Computed values

* MoO(CH₃)Cl(a) → MoO(CH₃)(a) + Cl(a) on the Mo(110) facet: r²SCAN+rVV10//rev-vdW-DF2 (remark: this method puts whole depositions too far uphill) energy change of the surface reaction, each species adsorbed on its own -0.56 eV
* Ru(0001), with a quarter layer of O in hcp hollows (2×2), reaction MoOCl4 → MoOCl3* + Cl*, 1.01 nm² cell: r²SCAN+rVV10 (remark: not checked against measurements) reaction energy before product desorption, relative to the separated reactants, with the surface annealed -4.34 eV